InGaZnO4 quenched into the amorphous state at 3 K ps⁻¹, In atom (bonded to 6 O; 2.91 Å from the defect) at interstitial H (charge -1; as a hydroxyl; nearest metals Ga at 2.4 Å, In at 2.7 Å, Ga at 2.7 Å, In at 2.9 Å and Ga at 3.2 Å) by LAK on r2SCAN geometries (remark: such values missed their lab check, which had only other elements; a learned potential made the glass; it may ionize in a larger cell; metals trap two of the electrons, and in HSE06 such forms are almost never as stable as charge +1) => indium-115 quadrupolar coupling C_Q 161 MHz